Calculations on a (010) thin film of WGeSi (thickness ≈ 8 Å, indexed as {001} in the underlying tetragonal cell, C substituted for the outermost Ge) with DFT (PBE) yield a density of states within about 0.2 eV of the Fermi level of 0.537 states/eV per atom.

Calculations on the (11-20) Si2CGe surface (R3m) (film 6.9 angstroms in thickness) with DFT (PBE) yield a density of states within about 0.2 eV of the Fermi level of 0.281 states/eV per atom.

Calculations on the (11-20) Ti4C3N surface (R-3m) (film 6.0 angstroms in thickness) with DFT (PBE) yield a density of states within about 0.2 eV of the Fermi level of 0.460 states/eV per atom.

Calculations on a sheet of NbWS4 (Cm) (2 layers) with r²SCAN+rVV10+SOC yield a density of states within about 0.2 eV of the Fermi level of 0.422 states/eV per atom.

Calculations on the (010) CoAgSn2 surface (Pmn2_1) (film 20.7 angstroms in thickness) with DFT (r2SCAN) yield a density of states within about 0.2 eV of the Fermi level of 0.549 states/eV per atom.

Calculations on the (010) LaAu surface (Cmcm) (film 5.7 angstroms in thickness) with vdW-DF yield a density of states within about 0.2 eV of the Fermi level of 1.299 states/eV per atom.

With DFT (r2SCAN), we obtain for a (110) thin film of CoFe (approximately 10 Å thick, with Ga on the outermost Fe sites) a density of states within about 0.2 eV of the Fermi level of 0.341 states/eV per atom, a spin polarisation near the Fermi level of 1.87 % and a largest spin moment on one atom of 3.041 μB.

Calculations on the (110) WMoN surface (Imma) (film 7.5 angstroms in thickness) with DFT (PBE) yield a density of states within about 0.2 eV of the Fermi level of 0.615 states/eV per atom.

With DFT (PBE), we obtain for the (110) rutile iridium oxide surface (film 16.0 angstroms in thickness) a density of states within about 0.2 eV of the Fermi level of 0.611 states/eV per atom.

With DFT (PBEsol), we obtain for the (100) HfNbO4 surface (I-4m2) (film 4.0 angstroms in thickness) a density of states within about 0.2 eV of the Fermi level of 0.414 states/eV per atom.

Calculations on a (001) film of TiSi2 (about 9 Å thick, with Zr for the outermost Ti) with DFT (LDA) yield a density of states within about 0.2 eV of the Fermi level of 0.619 states/eV per atom.

With DFT (PBE), we obtain for a (110) thin film of aluminum (approximately 10 Å thick, with Cu on the outermost Al sites) a density of states within about 0.2 eV of the Fermi level of 0.327 states/eV per atom.